{"compound": "Zr5C3N2", "space_group": "C2/m", "system": "substitutional molybdenum on the zirconium site (site 3 of 3), 1 in 15", "method": "mBEEF", "density of states within about 0.4 eV of the Fermi energy [states/eV per atom]": 0.242}
{"compound": "filled skutterudite NdRu4Sb12", "method": "HSE06", "density of states within about 0.4 eV of the Fermi energy [states/eV per atom]": 0.388, "spin polarization near EF [%]": 4.38, "maximum atom-resolved spin moment [Bohr magnetons]": 3.159}